DFT results

| compound | space group | system | method | long-wave refractive index by independent particles | long-wave birefringence by independent particles |
|---|---|---|---|---|---|
| CdCuLaP$_{2}$ | No. 156 | gap: HSE06, wavelength: 589, thickness: 500 | r2SCAN with independent particles and HSE06's gap, at long wavelengths | 3.55 | 0.011 |
| CdAgNaSe$_{2}$ | No. 156 | gap: HSE06, wavelength: 589, thickness: 500 | r2SCAN with independent particles and HSE06's gap, at long wavelengths | 2.57 | 0.072 |
| ZnAgYP$_{2}$ | No. 156 | gap: HSE06, wavelength: 589, thickness: 500 | r2SCAN with independent particles and HSE06's gap, at long wavelengths | 3.65 | 0.036 |